r2SCAN+rVV10 run on cubic CaAuBi (#216) finished: modulus of elasticity in shear = 28.9 GPa, modulus of elasticity = 74.9 GPa, Poisson ratio (ν) = 0.30, D_calc = 9.15 g cm⁻³, bulk modulus = 61.1 GPa, universal anisotropy index (5G_V/GR + KV/KR − 6) = 0.05
r2SCAN+U run on triclinic BaAgCoF₆ (#1) finished: modulus of elasticity in shear = 20.4 GPa, modulus of elasticity = 52.5 GPa, Poisson ratio (ν) = 0.29, D_calc = 5.61 g cm⁻³, bulk modulus = 38.7 GPa, universal anisotropy index (5G_V/GR + KV/KR − 6) = 0.62
r2SCAN meta-GGA run on LaNiGa (C2/m) finished: modulus of elasticity in shear = 30.2 GPa, modulus of elasticity = 78.7 GPa, Poisson ratio (ν) = 0.30, D_calc = 7.19 g cm⁻³, bulk modulus = 63.0 GPa, universal anisotropy index (5G_V/GR + KV/KR − 6) = 2.7
r2SCAN meta-GGA run on cubic Sr₂PdHfO₆ (#225) finished: modulus of elasticity in shear = 101 GPa, modulus of elasticity = 255 GPa, Poisson ratio (ν) = 0.26, D_calc = 7.16 g cm⁻³, bulk modulus = 176 GPa, universal anisotropy index (5G_V/GR + KV/KR − 6) = 0.51